MnCo2FeN [P4/mmm] by r2SCAN meta-GGA → energy of formation -0.1 eV/atom